First-principles data

crystal  symmetry  system  theory  result
RhPd2Cu9  P4/mmm, no. 123  platinum substituting for palladium, substitution level 1/8  r²SCAN  a-axis lattice constant 3.658 angstrom; c-axis length 11.04 angstrom; mean dopant-site bond length (CN = 12) 2.598 angstrom; atomic volume change ΔΩ/Ω0 0.083 %
Sr2CaPt7Si2  C2/m, no. 12  -  r²SCAN  a-axis lattice constant 9.713 angstrom; b-axis lattice constant 5.613 angstrom; c-axis length 8.847 angstrom
NbW2S3Te3  Cm, no. 8  -  r2SCAN+rVV10  a-axis lattice constant 13.69 angstrom; b-axis lattice constant 3.419 angstrom; c-axis length 10.49 angstrom
In2Si2O7  C2/m  Rh substituting for In, 1 in 8  HSE  a-axis lattice constant 6.590 angstrom; b-axis lattice constant 8.599 angstrom; c-axis length 4.692 angstrom; mean dopant-site bond length (CN = 6) 2.057 angstrom; atomic volume change ΔΩ/Ω0 -1.519 %
MgCdSSe  P3m1  -  r²SCAN  a-axis lattice constant 4.193 angstrom; c-axis length 13.56 angstrom
LaBiO4  C2/c  -  HSE  a-axis lattice constant 7.419 angstrom; b-axis lattice constant 11.58 angstrom; c-axis length 5.304 angstrom; D_calc 7.748 g/cc; ⟨dNN⟩ 2.098 angstrom; conventional unit cell angle β 129.2 deg
MgLu2TiO6  P21/c  Fe substituting for Ti, 1 in 4  r²SCAN  a-axis lattice constant 5.192 angstrom; b-axis lattice constant 5.557 angstrom; c-axis length 9.128 angstrom; mean dopant-site bond length (CN = 6) 1.938 angstrom; atomic volume change ΔΩ/Ω0 -0.483 %
TiNb2Mo  Fm-3m, no. 225  tin substituting for niobium, substitution level 1/32  r²SCAN  a-axis lattice constant 6.476 angstrom; mean dopant-site bond length (CN = 8) 2.899 angstrom; atomic volume change ΔΩ/Ω0 0.433 %
RaHN  I4mm  -  r²SCAN  a-axis lattice constant 4.193 angstrom; c-axis length 6.557 angstrom
Sc2ZnAl3  Pmm2, no. 25  -  r²SCAN  a-axis lattice constant 3.195 angstrom; b-axis lattice constant 4.418 angstrom; c-axis length 7.626 angstrom
ordered Sr0.5Ca0.5RhGe  P4mm, no. 99  tantalum substituting for calcium, substitution level 1/4  r²SCAN  a-axis lattice constant 4.131 angstrom; c-axis length 7.492 angstrom; mean dopant-site bond length (CN = 8) 2.755 angstrom; atomic volume change ΔΩ/Ω0 -2.111 %
BaLaBi  I4/mmm, no. 139  -  r²SCAN  a-axis lattice constant 5.065 angstrom; c-axis length 18.83 angstrom